Li₂MgY₃S₆ (space group C2/m) by r2SCAN → average volume per atom 19.9 Å³/atom
Eu₂H₃Br (space group P3̄m1) by WC → magnetic moment 2.33 μB per atom
Zn2In2N2SO (space group Pm) by r2SCAN → average volume per atom 15.7 Å³/atom
Sr₂In₂Bi (space group Cmmm) by PBEsol (remark: without LO-TO splitting) → highest-frequency Γ mode without LO–TO splitting 171 cm⁻¹
Ga₂SnGeSb₂Te₈ (space group Pm) by LDA (remark: doubtful: it includes the strain energy of another functional's geometry) → formation energy per atom -0.15 eV per atom
Pt₃SSe₅ (space group P31m), +1.5% uniaxial strain along [11-20] by r²SCAN+D3(BJ) → mean transverse normal strain -0.806 %
BaAg2GeSe3S (space group Cm), +1.5% biaxial strain in the (010) plane by r2SCAN → calculated lowest direct bandgap 1.069 eV
ZnHg2SSe2 (space group P3m1), at 6 GPa by PBEsol → density of states within about 0.2 eV of the Fermi energy 0.396 states/eV per atom
Cd₈S₅Se₂Te (space group P3m1) by Stillinger-Weber (force field) → G_VRH 34.39 GPa, polycrystalline Young's modulus (Hill) 85.90 GPa, elastic constant C11 104.6 GPa, elastic constant C12 35.09 GPa, elastic constant C13 31.02 GPa, elastic constant C33 109.5 GPa
K2ScTlBr6 (space group R3) by PET-MAD-S 1.6+D3(BJ) (machine-learned potential) → G_VRH 5.02 GPa, polycrystalline Young's modulus (Hill) 13.55 GPa, elastic constant C11 31.94 GPa, elastic constant C12 20.22 GPa, elastic constant C13 14.17 GPa, elastic constant C33 11.66 GPa
In₄GaSb₄As (space group I4̄m2) by MACE-MPA-0 (machine-learned potential) → bulk modulus B0 45 GPa
Ga2In2P3As (space group Cc) by r2SCAN → calculated E_gap 0.90 eV